First-principles data

Within HSE06, interstitial Li in alpha-As2Te3 in C2/m is found to have a dNN(Li–As) at q = +1 of 2.67 Å.